Simulation summary

At the HSE06 level, PbLi2GeS4 (space group I-42m) shows a maximum zone-centre phonon frequency ω_max of the modelled cell of 399.0 cm-1.

At the HSE06 level, SnSrBaS4 (space group Ama2) shows a maximum zone-centre phonon frequency ω_max of the modelled cell of 363.3 cm-1 and a mixing enthalpy with respect to Ama2 Sr2SnS4 and Ama2 Ba2SnS4 of -3.657 meV per atom.